1. EuOF (space group R-3m, No. 166): r²SCAN and HSE06 strongest infrared line 371 cm-1, strongest infrared line's intensity 613 km/mol, total infrared intensity 1471 km/mol, highest polar longitudinal frequency 547 cm-1
2. Cs2Mg(H2P2O7)2·2H2O (space group P-1, No. 2): r2SCAN strongest infrared line 2667 cm-1, strongest infrared line's intensity 8505 km/mol, total infrared intensity 34485 km/mol, highest polar longitudinal frequency 3554 cm-1
3. CdZn4Se5 (space group R3m, No. 160): r2SCAN strongest infrared line 195 cm-1, strongest infrared line's intensity 552 km/mol, total infrared intensity 1728 km/mol, highest polar longitudinal frequency 245 cm-1
4. InSnO2F (space group P4mm): r²SCAN+rVV10 and r²SCAN strongest infrared line 267 cm-1, strongest infrared line's intensity 1217 km/mol, total infrared intensity 3157 km/mol, highest polar longitudinal frequency 646 cm-1
5. Ag2InBS4 (space group I-4, No. 82): r2SCAN strongest infrared line 595 cm-1, strongest infrared line's intensity 1298 km/mol, total infrared intensity 2736 km/mol, highest polar longitudinal frequency 621 cm-1
6. BaAg2SiSeS3 (space group P1, No. 1): r2SCAN strongest infrared line 497 cm-1, strongest infrared line's intensity 587 km/mol, total infrared intensity 2375 km/mol, highest polar longitudinal frequency 534 cm-1
7. ZnAuF5 (space group P-1): r2SCAN strongest infrared line 553 cm-1, strongest infrared line's intensity 407 km/mol, total infrared intensity 1424 km/mol, highest polar longitudinal frequency 644 cm-1
8. Al5O3N3 (space group Pmm2): r2SCAN strongest infrared line 676 cm-1, strongest infrared line's intensity 1762 km/mol, total infrared intensity 9044 km/mol, highest polar longitudinal frequency 1083 cm-1